## amorphous MoO3 with 4.1 OH/nm² (model of the native oxide on Mo), reaction O-H* + MoO2Cl2 → O-MoO2Cl* + HCl at a full inhibitor layer of aniline (bound by aniline + OH* → C6H6N* + H2O; 2.7 per nm²), less one molecule per cell,, 1.46 nm² periodic slab model
rev-vdW-DF2//r2SCAN+rVV10 results
remark: not checked against measurements; a structure isn't fully relaxed; one patch of a glass that a learned potential made
adsorbed-product state energy with respect to the isolated reactants: -0.49 eV

## intermediate of the gas-phase ligand exchange MoH2Cp2 + Al(CH3)3 → MoH2(CH3)Cp + Al(CH3)2Cp, spin multiplicity 1, containing both the breaking and the forming bonds
PBE0-D3(BJ)//ωB97X-D3(BJ) results
remark: not checked against measurements
enthalpy at 298 K with respect to the infinitely separated reactants: 157.3 kJ mol⁻¹

## bare (0001) face of ruthenium, reaction RuO4 → RuO3* + O* at a full inhibitor layer of butyl(dimethylamino)dimethylsilane (bound by SiMe2(nBu)(NMe2) → SiC8H20N* + ½ H2; 1.9 per nm²), less one molecule per cell,, 1.57 nm² periodic slab model
r2SCAN+rVV10 results
remark: not checked against measurements
adsorbed-product state energy with respect to the isolated reactants: -5.57 eV

## gaseous Sc(SH), name: (sulfanyl)scandium
ωB97X-D3(BJ) results
remark: a ground state's spin is unsure
d(Sc–S): 2.356 Å